We ran PBEsol on HSE06 geometries on an Os_Si center in 4H-CSi (4H polytype, charge +2, spin 1, on the quasi-cubic site of Si, about C3v symmetry, nucleus: C with 3 Si at 1.92 to 1.94 Å and 1 Os at 1.94 Å, 1.94 Å from the atom with the most spin, mean of 3 alike) and found that its isotropic ¹³C hyperfine coupling constant is -5.98 MHz, its ¹³C anisotropic hyperfine parameter b (A∥ = a + 2b) is -1.66 MHz and its N↑ − N↓ in the atom's Voronoi cell is 0.084 electrons.

We ran DD-PBE0 on HSE06 geometries on Al_C–Al_C in diamond (C) (charge +1, spin 1/2, about Cs symmetry, nucleus: C with 4 C at 1.50 to 1.56 Å, 1.5 Å from the atom with the most spin) and found that its isotropic ¹³C hyperfine coupling constant is -10.9 MHz, its ¹³C anisotropic hyperfine parameter b (A∥ = a + 2b) is 1.75 MHz and its N↑ − N↓ in the atom's Voronoi cell is 0.004 electrons.